DFT results

When Ti3WO (P4/mmm, tetragonal) is calculated with DFT-r2SCAN, the G-modulus is 79 GPa and the Young's modulus is 206 GPa.

We ran ensemble Monte Carlo (on r2SCAN's valleys corrected by HSE06) on CuIn5Se8 (P-42m) (bands: hse06, direction: fastest, kelvin: 300, field: 20, length: 50) and found that its average electron transit velocity for the first 50 nm traveled in a 20 kV/cm field is 1.21 10⁷ cm/s and its Monte Carlo electron mobility along the field is 1000 cm2/V·s.

When the (110) surface of MnIrSn (F-43m) is calculated with DFT-r2SCAN, the E_vac − EF is 4.44 eV.

When Hf3TiNi4Ge4 (Pm, monoclinic) is calculated with DFT-r2SCAN, the bulk modulus K is 172 GPa.

We ran r2SCAN+D4 on 2H-MoS2 and found that its G-modulus is 38 GPa and its Young's modulus is 92 GPa. When MoS2 (P63/mmc) is measured, the Young's modulus is 330 GPa (suspended thin sheets, average).

We ran a learned potential, harmonic, on a structure that the potential relaxed and DFT didn't on beta-Al2TiO5 (Cmcm) and found that its wavenumber of the lowest-lying q = 0 optical phonon computed with an ML potential (negative for an unstable mode) is 171 cm⁻¹, its highest zone-centre mode wavenumber from an ML force field neglecting LO/TO splitting is 920 cm⁻¹, its lowest cell-doubling zone-boundary phonon frequency (MLIP, imaginary modes shown as negative) is 91 cm⁻¹, its wavenumber of the largest imaginary mode from a machine-learned force field (written as negative, 0 if absent) is 0 cm⁻¹, its maximum phonon frequency (machine-learning potential) is 1007 cm⁻¹ and its MLIP-predicted mean phonon wavenumber is 466 cm⁻¹.

When LiInCl2 (I4/mcm) is calculated with HSE06+D3, the E_form is -1.48 eV per atom.

We ran Meep, on r2SCAN with the gap of HSE06 on CdIn7Ga2ON9 (P1) and found that its extinction ratio of the wire-grid polariser at a wavelength of 193 nm is 47.8 dB.

When Cu2In4Se7 (C2, monoclinic) (bands: hse06, direction: fastest, kelvin: 300, field: 20, length: 50) is calculated with ensemble Monte Carlo (on r2SCAN's valleys corrected by HSE06), the average electron transit velocity for the first 50 nm traveled in a 20 kV/cm field is 1.79 10⁷ cm/s and the Monte Carlo electron mobility along the field is 2200 cm2/V·s.

We ran Meep, on r2SCAN with the gap of HSE06 on LiTaN2 (I-42d, tetragonal) and found that its extinction ratio of the wire-grid polariser at a wavelength of 248 nm is 24.4 dB and its transmission of the wire grid at 248 nm is 42 %.

We ran DFT-r2SCAN on the Cu3ScS4 (102) surface (I-42m, tetragonal) and found that its γ_surf is 0.38 J/m2.

We ran r2SCAN+U on DyCuO3 (Pnma, orthorhombic) and found that its bulk modulus K is 191 GPa.

We ran DFT-r2SCAN on the C54 NbSi2 (101) surface (Fddd, orthorhombic) and found that its γ_surf is 1.82 J/m2.

When La2TiNbO3N3 (R3, rhombohedral) is calculated with DFT-r2SCAN, the ρ_calc is 6.56 g/cc, the ΔE vs. competing phases is 10 meV atom⁻¹ and the crystal binding energy relative to isolated atoms is 6.74 eV per atom.

We ran DFT-r2SCAN on the CrTi3(PO4)6 (01-12) surface (R3, rhombohedral) (treated as non-magnetic) and found that its γ_surf is 0.76 J/m2.

We ran rev-vdW-DF2 on SrCaSbBr (R3m, rhombohedral) and found that its ρ_calc is 4.07 g/cc and its ΔE vs. competing phases is 65 meV atom⁻¹.